crystal; system; functional; remark; ground-state q_Bader(O) [e]; final-state partial charge on O from Bader analysis, including the charge of the core hole [e]
SiO₂(101) (α-cristobalite, single SiOH: 4.9 nm⁻²); "surface O atom (bonded to Si, and to Mo of the adsorbate; 0.3 Å below the adsorbate-free surface's top heavy atom) beside the adsorbed product of the step O-Mo(NtBu)2(NMe2)* + H → O-Mo(NtBu)2* + HNMe2 (earlier: Mo(NtBu)2(NMe2)2 binds at O-H and loses NMe2 as HNMe2), coverage 0.61 per nm²"; r2SCAN on r2SCAN+rVV10 geometries; the product may have lower forms; -1.45; -0.85